Calculated properties

| Compound | Space group | System | Method | Remark | Result |
|---|---|---|---|---|---|
| RbVBr3 | P63/mmc | -0.75% uniaxial strain along [1-100] | DFT-PBEsol | - | net magnetization 0.60 μ_B/atom |
| K2N6TaZr | #139 | - | DFT (r2SCAN) | - | average volume per atom 15.0 Å³ per atom |
| BaIrO6Si | #149 | on the lattice of BaIrGeO6 | TM | - | mean density of states in a window of roughly ±0.2 eV centred on EF 0.388 states/eV per atom; spin polarisation near the Fermi level 31.39 %; largest atomic spin magnetic moment 1.293 Bohr magnetons |
| Ag2CdS2Se2Si | #5 | -1.6% biaxial strain in the (001) plane | hybrid DFT (HSE06) | - | theoretical VBM–CBM gap 1.78 eV |
| AgPdSr2 | #123 | - | hybrid DFT (HSE06) | - | average volume per atom 28.6 Å³ per atom |
| rubidium lead trichloride | #148 | -0.8% biaxial strain in the (11-20) plane | hybrid DFT (HSE06) | - | cell length c 21.24 Å; density 3.586 g/cm3; mean nearest-neighbor separation 2.925 Å; minimum distance from Rb to its nearest neighbors 3.249 Å; longest Rb–neighbour distance in the first coordination sphere 3.381 Å; perpendicular strain ε⊥ along the (11-20) normal 0.861 % |
| O4SiSn | #65 | - | rigid-ion Morse (force field) | - | isotropic shear modulus μ (Hill approximation) 118.3 GPa; Hill-averaged Young's modulus 308.1 GPa; Poisson's ratio (Voigt–Reuss–Hill average) 0.302; polycrystalline longitudinal elastic wave velocity vl 8.488 km s⁻¹; polycrystalline shear wave velocity 4.521 km s⁻¹; Debye temperature derived from elastic moduli 696.2 K |
| Ti5Ga3 | Cmmm | - | rMS-RPBEl | - | formation energy -0.43 eV/atom |
| AgRu5Ta4 | #12 | - | DFT-PBEsol | - | lowest optical-branch frequency at the BZ center (negative for an imaginary mode) 76.43 1/cm |
| C11H15AuCl2N2O2 | #1 | - | r2SCAN+D3(BJ) | doubtful | hole eff. mass (directional harmonic avg.) 3.998 m_e |
| Mo3SSe5 | #8 | -1.5% biaxial strain in the (001) plane | HSE06+D3(BJ) | - | theoretical VBM–CBM gap 1.29 eV |
| Ag2LiRbTe2 | #164 | - | hybrid DFT (HSE06) | - | density 5.503 g/cm3; mean nearest-neighbor separation 2.999 Å; a 4.734 Å; cell length c 8.757 Å; Li-site bond length averaged over the 12 nearest neighbours 3.142 Å |
| Hf4Zr4Mo3WIr4 | P-43m | -1.5% biaxial strain in the (001) plane | AM05 | - | theoretical VBM–CBM gap 0.00 eV |
| sodium tantalate | #62 | at 3 GPa | DFT-PBEsol | - | effective mass of electrons 1.39 m_e |
| PtSiTa | #62 | - | HSE12 | - | mean density of states in a window of roughly ±0.4 eV centred on EF 0.357 states/eV per atom |
| Ge2Ni3Si2Zr | #6 | +5.4% shear strain between [010] and [100] | DFT-PBEsol | - | mean density of states in a window of roughly ±0.2 eV centred on EF 0.421 states/eV per atom; strain-induced change in total energy 7.679 meV atom⁻¹; τ_shear 3.303 GPa |